We ran ωB97M-V//ωB97X-D3(BJ) on the gas-phase dissociation MnCp(CO)(N2)⁺ → MnCp(CO)⁺ + N2 (remark: not checked against measurements; a ground state's spin is unsure) and found that its dissociation energy (T = 0 K) is 0.21 eV. When the gas-phase dissociation BMe(NMe2)2⁺ → BMe(NMe2) + NMe2⁺ (rearranged) is calculated with ωB97M-V//ωB97X-D3(BJ) (remark: not checked against measurements), the dissociation energy (T = 0 K) is 2.93 eV. We ran ωB97M-V//ωB97X-D3(BJ) on the gas-phase dissociation CoCp(NCMe)⁺ (rearranged) → CoCp + MeCN⁺ (NCMe: acetonitrile) (remark: not checked against measurements) and found that its dissociation energy (T = 0 K) is 7.50 eV. When the gas-phase dissociation TiCl3(hfac)⁺ → TiCl3⁺ + hfac (hfac: hexafluoroacetylacetonato) is calculated with ωB97M-V//ωB97X-D3(BJ) (remark: not checked against measurements), the dissociation energy (T = 0 K) is 2.68 eV. We ran ωB97M-V//ωB97X-D3(BJ) on the gas-phase dissociation NbF4(NEtMe)⁺ → NbF4⁺ + NEtMe (remark: not checked against measurements; the ion is at best metastable) and found that its dissociation energy (T = 0 K) is 2.50 eV. We ran ωB97M-V//ωB97X-D3(BJ) on the gas-phase dissociation WOCl4(thf)⁻ → WOCl4⁻ + THF (thf: tetrahydrofuran) (remark: not checked against measurements) and found that its dissociation energy (T = 0 K) is 0.52 eV. We ran ωB97M-V//ωB97X-D3(BJ) on the gas-phase dissociation Si(NMe2)2(OH)⁺ → Si(NMe2)(OH) + NMe2⁺ (rearranged) (remark: not checked against measurements) and found that its dissociation energy (T = 0 K) is 2.18 eV. When the gas-phase dissociation BH(iPr)2⁺ → B(iPr)2 + H⁺ is calculated with ωB97M-V//ωB97X-D3(BJ) (remark: not checked against measurements), the dissociation energy (T = 0 K) is 8.89 eV.